DFT results

According to LDA, a neutral Al-on-In antisite in Zn2In3AlO8 [R-3m] (28-atom cell, from the pure elements) (remark: doubtful: it includes the strain energy of another functional's geometry) has a defect formation energy of -3.59 eV.
At the r2SCAN+rVV10 level, a neutral Co-on-Rh antisite in La8Rh3Co [R-3m] (24-atom cell, from the pure elements) (remark: doubtful: it relaxed to a cell whose proportions differ from the given one's by over 8%) shows a defect formation energy of 1.83 eV.